- CsRbHOF [No. 8]: HSE computed band gap 4.80 eV
- SrMgGa3 [No. 119], at the lattice parameters of SrMgAl3: revTPSS computed band gap 0.00 eV
- Sr2Sc2Si2PN5 [No. 1]: HSE computed band gap 3.33 eV
- AgCNSe [No. 58]: evGW0@r2SCAN computed band gap 3.47 eV
- PbTiO3 [No. 11], +1.5% (100) biaxial strain: r²SCAN computed band gap 3.39 eV
- SrIn4Bi2 [No. 12], at the lattice parameters of BaIn4Bi2: HSEsol+SOC computed band gap 0.00 eV
- Ga5N2As3 [No. 160], 6 GPa: r2SCAN+D3(BJ)-ATM computed band gap 0.00 eV
- BaYO2Cl [No. 99]: r2SCAN+rVV10 computed band gap 3.72 eV